Simulation summary

| Compound | Symmetry | Case | Functional | Remark | Conduction band minimum below the vacuum level [eV] | experimental value |
|---|---|---|---|---|---|---|
| Al2O3 | C2/c | (110) surface, 9.3 Å film | r²SCAN | - | 3.6 | Al2O3 (phase not stated): electron affinity 1 eV |
| SiGe | Pnnm | (001) surface, 7.9 Å film, hydrogen-capped | HSE | - | 3.1 | - |
| ordered GaP0.2As0.6Sb0.2(010) slab | Cm | 4.0 Å thick | GGA-PBEsol | - | 3.7 | - |
| PdRuF6(10-10) slab | R-3 | 5.8 Å thick | r²SCAN | - | 7.0 | - |
| ordered HfPtS1.5Se2.5 | - | neutral Se monovacancy (site 2 of 3) in a sheet, supercell of 36 atoms | DFT-LDA | doubtful | 5.2 | - |
| AgCdGaTe3(010) slab | Cm | 4.4 Å thick | HSE | - | 3.1 | - |
| RbBiF6(11-20) slab | R-3 | 3.9 Å thick | HSE | - | 5.6 | - |
| K2UO4(001) slab | I4/mmm | 19.8 Å thick | PBEsol+SOC | - | 2.0 | - |
| RbLi2F3(100) slab | Immm | 5.8 Å thick | GGA-PBEsol | - | 1.0 | - |
| InAlO3(11-20) slab | R3c | 7.7 Å thick | HSE | - | 4.1 | - |
| Rb2Cd2OSe2(010) slab | C2/m | 6.4 Å thick | r²SCAN | - | 2.7 | - |
| BeGeN2 | - | (110) thin film, ~7 Å thick, indexed on the ordered crystal's axes | rVV10 | - | 4.3 | - |
| RbLiCdS2(010) slab | C2/m | 6.3 Å thick | HSE | - | 2.8 | - |
| CsNaHgTe2 | I-4m2 | (100) surface, 9.5 Å film | HSE | - | 3.2 | - |
| SrHOI(11-20) slab | P63mc | 6.3 Å thick | HSE | - | 1.7 | - |
| BaPbCl4(101) slab | P4/mmm | 4.1 Å thick | optB88-vdW | - | 3.8 | - |